CNb in Fm-3m, no. 225, B bound to the C vacancy, B–Nb coordination number 6, E_f(V_C) included, reference states: rhombohedral α-B and elemental C
functional: PBEsol on rescaled r2SCAN geometries
remark: not checked against measurements; the defect's cell may have distorted, which slightly raises its energy
E_sol (no ZPE): 0.19 eV

MoC in P-6m2, Ca on Mo's site, rich limits set by the pure elements or spontaneous vacancies, ignoring other compounds
functional: optB86b-vdW on r2SCAN geometries
remark: not checked against measurements
solution energy of Ca under Mo-rich conditions, relative to bulk Ca: 4.94 eV
solution energy of Ca under C-rich conditions, relative to bulk Ca: 4.49 eV

hydrogenated a-Si containing 10 atomic percent hydrogen (represented by H12Si108), one Kr atom, lowest-energy site in one cell, centered 2.16 Å from the nearest atom of the pristine glass, shortest contact Kr–H 2.54 Å
functional: r2SCAN+rVV10
remark: not checked against measurements; a learned potential made the glass
solution energy E_sol (gas-phase reference, negative = bound): 0.31 eV
zero-point energy correction to the solution energy: 0.02 eV

N3Ta4 in I4/mmm, no. 139, C at an interstitial site (C_{i}), ground-state site, C–Ta coordination number 6, carbon uptake from CH4 with H2 evolution
functional: r2SCAN+rVV10 on rescaled r2SCAN geometries
remark: not checked against measurements
E_sol (no ZPE): 0.80 eV
zero-point-corrected dissolution energy (zero-point term from r²SCAN): 0.25 eV

NTa in P-6m2, no. 187, Cl bound to the Ta vacancy, Cl coordinated by 6 N and 7 Ta, vacancy formation energy included, Cl referenced to Cl2 gas and removed Ta to elemental Ta
functional: PBEsol on rescaled r2SCAN geometries
remark: not checked against measurements
E_sol (no ZPE): 6.61 eV
zero-point-corrected dissolution energy (zero-point term from r²SCAN): 6.65 eV

Na2Si2O5 in non-crystalline form, one triplet O2 molecule, lowest-energy site in one cell, centered 2.8 Å from the nearest atom of the pristine glass, shortest contact O–Na 2.62 Å
functional: rev-vdW-DF2 on r2SCAN+rVV10 geometries
remark: not checked against measurements; a learned potential made the glass; the search can miss sites where the gas takes an electron or reacts
solution energy E_sol (gas-phase reference, negative = bound): -0.13 eV

Cr atom inserted into amorphous Si3N4, in charge state +1, EF = (E_VBM + E_CBM)/2, averaged over the most favourable site per cell
functional: r2SCAN+rVV10 on r2SCAN geometries
remark: not checked against measurements; a learned potential made the glass; the guest binds to a flaw of the glass in some cells; the glass settled further in some cells
E_sol vs. bulk Cr: 0.92 eV
incorporation energy relative to an isolated Cr atom: -2.83 eV

Al2Au in Fm-3m, no. 225, Br bound to the Au vacancy, Br uptake from HBr with H2 evolution, at a site bordered by 8 Al, counting the cost of creating the vacancy by moving one Au to its elemental phase
functional: r²SCAN
remark: not checked against measurements
E_sol (no ZPE): 3.33 eV
ZPE-corrected solution energy: 3.31 eV

Ni2Si in Pnma, no. 62, Cu substituting for Si (Cu_{Si}), rich limits from the elemental reference phases or the onset of spontaneous vacancy formation, neglecting secondary compound phases
functional: optB86b-vdW on r2SCAN geometries
remark: not checked against measurements
solution energy of Cu under Ni-rich conditions, relative to bulk Cu: -0.31 eV
solution energy of Cu under Si-rich conditions, relative to bulk Cu: 1.30 eV

AlRu in Pm-3m, no. 221, Sb substituting for Al (Sb_{Al}), rich limits from the elemental reference phases or the onset of spontaneous vacancy formation, neglecting secondary compound phases
functional: PBEsol on r2SCAN geometries
remark: not checked against measurements
solution energy of Sb under Ru-rich conditions, relative to bulk Sb: -0.41 eV
solution energy of Sb under Al-rich conditions, relative to bulk Sb: 0.84 eV

Mo atom inserted into amorphous Al3O3N, in charge state +3, EF = (E_VBM + E_CBM)/2, averaged over the most favourable site per cell
functional: r2SCAN+rVV10 on r2SCAN geometries
remark: not checked against measurements; a learned potential made the glass; the glass settled further in some cells
E_sol vs. bulk Mo: 4.17 eV
incorporation energy relative to an isolated Mo atom: -1.82 eV

one excess Ta atom in organosilicate low-k dielectric (SiCOH) with 1/4 of bridges as CH2, charge state 0, ground-state site in each structural model, averaged over models
functional: r²SCAN
remark: not checked against measurements; the glass is a bond-switching model
E_sol vs. bulk Ta: 3.76 eV
incorporation energy relative to an isolated Ta atom: -4.16 eV